{"compound": "a-Pr₀.₈B₀.₂O₁.₅/ML WS₂ interface", "method": "dielectric-dependent PBE0", "remark": "a learned potential made the glass; this method failed its lab check; 4f levels left out", "calculated insulator gap [eV]": 5.466}
{"compound": "a-Ge₀.₈Si₀.₂O₂/GaN interface", "method": "dielectric-dependent PBE0", "remark": "a learned potential made the glass", "calculated insulator gap [eV]": 7.137}
{"compound": "a-In₂Si₂O₇/GaSb interface", "method": "dielectric-dependent PBE0", "remark": "a learned potential made the glass; this method failed its lab check", "calculated insulator gap [eV]": 5.193}
{"compound": "a-Ga₀.₆Hf₀.₄O₁.₇/AlGaAs₂ interface", "method": "dielectric-dependent PBE0", "remark": "a learned potential made the glass; this method failed its lab check", "calculated insulator gap [eV]": 5.329}
{"compound": "a-Sc₀.₆Ge₀.₄O₁.₂₄N₀.₃₁/4H-SiC interface", "method": "dielectric-dependent PBE0", "remark": "a learned potential made the glass", "calculated insulator gap [eV]": 4.722}
{"compound": "amorphous Ta2Ti2O9 on monolayer MoS2", "method": "dielectric-dependent PBE0", "remark": "a learned potential made the glass; this method failed its lab check", "calculated insulator gap [eV]": 5.152}
{"compound": "a-Zr₀.₆Zn₀.₄O₁.₆/GaN interface", "method": "dielectric-dependent PBE0", "remark": "a learned potential made the glass", "calculated insulator gap [eV]": 5.286}
{"compound": "a-Y₀.₆Nb₀.₄O₁.₁₆N₀.₅/GaN interface", "method": "dielectric-dependent PBE0", "remark": "a learned potential made the glass", "calculated insulator gap [eV]": 4.058}